First-principles data

YCuSe2 in No. 62 by DFT (r2SCAN) -> formation energy -1.42 eV per atom
HgPt4Te3 in No. 8 by DFT (r2SCAN) -> formation energy -0.25 eV per atom
NaB3C2N2 in No. 6 by r²SCAN+rVV10 -> formation energy -0.76 eV per atom
YCuAs2 in No. 129 by r²SCAN+rVV10 -> formation energy -0.96 eV per atom